DFT results

Formula & Space group & Case & Method & Net moment [μB per atom] \\
\hline
Pr2AuO4 & I4/mmm & on the lattice of La2AuO4 & PBEsol & 0.6 \\